Computed values

| Crystal | Symmetry | Theory | Result |
|---|---|---|---|
| WTaCa₂O₆ | R3 | r2SCAN+U | u_rms of O along c at 298 K 0.100 Å; rms thermal displacement of O atoms normal to the c axis at 298 K 0.085 Å |
| monoclinic NbTe2 | C2/m | r2SCAN+rVV10 | Nb a-axis RMS displacement at 298 K 0.091 Å; Nb rms displacement from equilibrium along b, ⟨u_b²⟩^(1/2), at 298 K 0.102 Å; u_rms of Nb along c at 298 K 0.088 Å; Te a-axis RMS displacement at 298 K 0.095 Å; Te rms displacement from equilibrium along b, ⟨u_b²⟩^(1/2), at 298 K 0.090 Å; u_rms of Te along c at 298 K 0.095 Å |
| Sr2Al2SiO7 | P21 | DFT-r2SCAN | Si a-axis RMS displacement at 298 K 0.066 Å; Si rms displacement from equilibrium along b, ⟨u_b²⟩^(1/2), at 298 K 0.065 Å; u_rms of Si along c at 298 K 0.065 Å; O a-axis RMS displacement at 298 K 0.081 Å; O rms displacement from equilibrium along b, ⟨u_b²⟩^(1/2), at 298 K 0.088 Å; u_rms of O along c at 298 K 0.088 Å |
| PdHg₂Rb₂Cl₈ | C2/m | r2SCAN+rVV10 | Pd a-axis RMS displacement at 298 K 0.128 Å; Pd rms displacement from equilibrium along b, ⟨u_b²⟩^(1/2), at 298 K 0.120 Å; u_rms of Pd along c at 298 K 0.131 Å; Cl a-axis RMS displacement at 298 K 0.148 Å; Cl rms displacement from equilibrium along b, ⟨u_b²⟩^(1/2), at 298 K 0.190 Å; u_rms of Cl along c at 298 K 0.166 Å |
| KFeS2 | C2/c | DFT-r2SCAN | S a-axis RMS displacement at 298 K 0.145 Å; S rms displacement from equilibrium along b, ⟨u_b²⟩^(1/2), at 298 K 0.149 Å; u_rms of S along c at 298 K 0.123 Å |
| CoNd₂BaS₅ | I4/mcm | DFT-r2SCAN | u_rms of Ba along c at 298 K 0.108 Å; rms thermal displacement of Ba atoms normal to the c axis at 298 K 0.109 Å; u_rms of Nd along c at 298 K 0.089 Å; rms thermal displacement of Nd atoms normal to the c axis at 298 K 0.082 Å; u_rms of Co along c at 298 K 0.074 Å; rms thermal displacement of Co atoms normal to the c axis at 298 K 0.096 Å |
| MgCa₂SbAs | Cmc2₁ | r2SCAN+rVV10 | Ca a-axis RMS displacement at 298 K 0.102 Å; Ca rms displacement from equilibrium along b, ⟨u_b²⟩^(1/2), at 298 K 0.115 Å; u_rms of Ca along c at 298 K 0.114 Å; Mg a-axis RMS displacement at 298 K 0.097 Å; Mg rms displacement from equilibrium along b, ⟨u_b²⟩^(1/2), at 298 K 0.102 Å; u_rms of Mg along c at 298 K 0.109 Å |
| GaMnSr₂O₅ | Ima2 | r2SCAN+U | Sr a-axis RMS displacement at 298 K 0.073 Å; Sr rms displacement from equilibrium along b, ⟨u_b²⟩^(1/2), at 298 K 0.083 Å; u_rms of Sr along c at 298 K 0.082 Å; Mn a-axis RMS displacement at 298 K 0.108 Å; Mn rms displacement from equilibrium along b, ⟨u_b²⟩^(1/2), at 298 K 0.055 Å; u_rms of Mn along c at 298 K 0.054 Å |
| copper(II) uranate | P2₁/c | DFT-r2SCAN | O a-axis RMS displacement at 298 K 0.090 Å; O rms displacement from equilibrium along b, ⟨u_b²⟩^(1/2), at 298 K 0.097 Å; u_rms of O along c at 298 K 0.108 Å |
| CuSmCaO₃Cl | P4/nmm | DFT-r2SCAN | u_rms of O along c at 298 K 0.114 Å; rms thermal displacement of O atoms normal to the c axis at 298 K 0.083 Å; u_rms of Cl along c at 298 K 0.107 Å; rms thermal displacement of Cl atoms normal to the c axis at 298 K 0.114 Å |
| In₃Cu₃O₈ | P2₁/c | DFT-r2SCAN | Cu a-axis RMS displacement at 298 K 0.062 Å; Cu rms displacement from equilibrium along b, ⟨u_b²⟩^(1/2), at 298 K 0.083 Å; u_rms of Cu along c at 298 K 0.075 Å; In a-axis RMS displacement at 298 K 0.075 Å; In rms displacement from equilibrium along b, ⟨u_b²⟩^(1/2), at 298 K 0.063 Å; u_rms of In along c at 298 K 0.063 Å |
| kotulskite (palladium monotelluride) | P6₃/mmc | DFT-r2SCAN | u_rms of Pd along c at 298 K 0.093 Å; rms thermal displacement of Pd atoms normal to the c axis at 298 K 0.115 Å; u_rms of Te along c at 298 K 0.111 Å; rms thermal displacement of Te atoms normal to the c axis at 298 K 0.093 Å |
| stannite-type copper zinc tin selenide | - | DFT-r2SCAN | u_rms of Cu along c at 298 K 0.137 Å; rms thermal displacement of Cu atoms normal to the c axis at 298 K 0.130 Å; u_rms of Zn along c at 298 K 0.116 Å; rms thermal displacement of Zn atoms normal to the c axis at 298 K 0.115 Å; u_rms of Sn along c at 298 K 0.098 Å; rms thermal displacement of Sn atoms normal to the c axis at 298 K 0.098 Å |
| WScF₆ | R-3 | r2SCAN+U | u_rms of Sc along c at 298 K 0.083 Å; rms thermal displacement of Sc atoms normal to the c axis at 298 K 0.090 Å; u_rms of W along c at 298 K 0.078 Å; rms thermal displacement of W atoms normal to the c axis at 298 K 0.085 Å; u_rms of F along c at 298 K 0.135 Å; rms thermal displacement of F atoms normal to the c axis at 298 K 0.130 Å |
| Sc₂SrS₄ | Pnma | DFT-r2SCAN | S a-axis RMS displacement at 298 K 0.086 Å; S rms displacement from equilibrium along b, ⟨u_b²⟩^(1/2), at 298 K 0.082 Å; u_rms of S along c at 298 K 0.086 Å |
| gold(II) fluoride | Immm | r2SCAN+rVV10 | Au a-axis RMS displacement at 298 K 0.077 Å; Au rms displacement from equilibrium along b, ⟨u_b²⟩^(1/2), at 298 K 0.138 Å; u_rms of Au along c at 298 K 0.132 Å; F a-axis RMS displacement at 298 K 0.104 Å; F rms displacement from equilibrium along b, ⟨u_b²⟩^(1/2), at 298 K 0.170 Å; u_rms of F along c at 298 K 0.136 Å |
| delta-zinc(II) chloride | - | r2SCAN+rVV10 | Zn a-axis RMS displacement at 298 K 0.153 Å; Zn rms displacement from equilibrium along b, ⟨u_b²⟩^(1/2), at 298 K 0.159 Å; u_rms of Zn along c at 298 K 0.151 Å; Cl a-axis RMS displacement at 298 K 0.168 Å; Cl rms displacement from equilibrium along b, ⟨u_b²⟩^(1/2), at 298 K 0.164 Å; u_rms of Cl along c at 298 K 0.158 Å |
| HgCu₂SiTe₂Se₂ | C2 | r2SCAN+rVV10 | Se a-axis RMS displacement at 298 K 0.103 Å; Se rms displacement from equilibrium along b, ⟨u_b²⟩^(1/2), at 298 K 0.110 Å; u_rms of Se along c at 298 K 0.107 Å |
| Cr₃Al₂CuSe₈ | R3m | DFT-r2SCAN | u_rms of Cu along c at 298 K 0.105 Å; rms thermal displacement of Cu atoms normal to the c axis at 298 K 0.105 Å; u_rms of Al along c at 298 K 0.085 Å; rms thermal displacement of Al atoms normal to the c axis at 298 K 0.091 Å; u_rms of Cr along c at 298 K 0.079 Å; rms thermal displacement of Cr atoms normal to the c axis at 298 K 0.079 Å |
| AlInSb₂ | I-42d | r2SCAN+rVV10 | u_rms of In along c at 298 K 0.120 Å; rms thermal displacement of In atoms normal to the c axis at 298 K 0.118 Å; u_rms of Al along c at 298 K 0.109 Å; rms thermal displacement of Al atoms normal to the c axis at 298 K 0.112 Å; u_rms of Sb along c at 298 K 0.106 Å; rms thermal displacement of Sb atoms normal to the c axis at 298 K 0.107 Å |
| Sm₂C₃N₆ | C2/m | DFT-r2SCAN | Sm a-axis RMS displacement at 298 K 0.075 Å; Sm rms displacement from equilibrium along b, ⟨u_b²⟩^(1/2), at 298 K 0.075 Å; u_rms of Sm along c at 298 K 0.070 Å; C a-axis RMS displacement at 298 K 0.088 Å; C rms displacement from equilibrium along b, ⟨u_b²⟩^(1/2), at 298 K 0.098 Å; u_rms of C along c at 298 K 0.070 Å |
| Ca2Si9B36C | Cm | DFT-r2SCAN | Ca a-axis RMS displacement at 298 K 0.076 Å; Ca rms displacement from equilibrium along b, ⟨u_b²⟩^(1/2), at 298 K 0.077 Å; u_rms of Ca along c at 298 K 0.073 Å; Si a-axis RMS displacement at 298 K 0.060 Å; Si rms displacement from equilibrium along b, ⟨u_b²⟩^(1/2), at 298 K 0.062 Å; u_rms of Si along c at 298 K 0.061 Å |
| Co4Ga3Al | P4/mmm | DFT-r2SCAN | u_rms of Co along c at 298 K 0.064 Å; rms thermal displacement of Co atoms normal to the c axis at 298 K 0.066 Å; u_rms of Ga along c at 298 K 0.063 Å; rms thermal displacement of Ga atoms normal to the c axis at 298 K 0.064 Å; u_rms of Al along c at 298 K 0.063 Å; rms thermal displacement of Al atoms normal to the c axis at 298 K 0.065 Å |
| YPaS4 | C2/m | r2SCAN+rVV10 | S a-axis RMS displacement at 298 K 0.116 Å; S rms displacement from equilibrium along b, ⟨u_b²⟩^(1/2), at 298 K 0.103 Å; u_rms of S along c at 298 K 0.113 Å |